DFT results

Within PET-OMAD-S+D3(BJ) (machine-learned potential), MgZn2Si3N6 [Cm] is found to have a compression modulus of 181 GPa.

Within PBEsol+D3(BJ), a sheet of Sn2S3Se [Pm] (2 layers) is found to have an E_vac − E_VBM of 6.28 eV.

Co substituting for Ti (site 2 of 2) in Ti2NbVO8 [P1] (1 in 6) was studied in r²SCAN (remark: doubtful), where its computed maximum bandgap in the neighbourhood of the Fermi energy equals 0.525 eV.

A two-dimensional crystal of ZrPtSb2Br2 [Pm] (1L) was studied in GGA-PBE, where its computed E_g equals 0.00 eV.

ScAlBr5Cl [P1] was studied in GGA-PBE, where its reciprocal of the direction-averaged inverse hole effective mass equals 0.794 m_e and its mixing enthalpy with respect to R-3 ScAlCl6 and R-3 ScAlBr6 equals 4.796 meV atom⁻¹.

Within revPBE, the (100) face of tetragonal HfO2 (5.4 Å slab) is found to have an E_vac − E_VBM of 4.72 eV.

Within GGA-PBE, Zr3Mn8Al intermetallic [P3m1] is found to have an a-axis length of 4.859 Å, a unit-cell parameter c of 8.068 Å, a ρ of 7.450 g cm⁻³, an average nearest-neighbor distance ⟨d_NN⟩ of 2.529 Å and an average distance between Zr and its 16 nearest neighbours of 2.902 Å.

The (001) face of lithium nickel oxide (LiNiO2) [I41/amd] (8.3 Å slab) was studied in GGA-PBE, where its average nearest-neighbor distance ⟨d_NN⟩ equals 1.934 Å, its vertical distance between the film's topmost and bottommost nuclei equals 6.782 Å and its shortest nearest-neighbor distance equals 1.887 Å.

The (010) face of PdNiGeSi [Pmc21] (17.8 Å slab) was studied in GGA-PBEsol, where its surface energy per unit area equals 1.85 J m-2.

Within LDA, CaAg intermetallic [Cmcm] is found to have a density of states N(E) averaged over approximately E_F ± 0.2 eV of 0.559 states/eV per atom and an average electron speed at the Fermi level of 5.542 10⁵ m/s.

The (110) face of Ge2N2O [Imm2] (8.8 Å slab) was studied in GGA-PBE, where its computed E_g equals 1.70 eV.

The (010) face of Ga5As4Sb [Cm] (6.1 Å slab) was studied in GGA-PBEsol, where its E_vac − E_VBM equals 4.91 eV.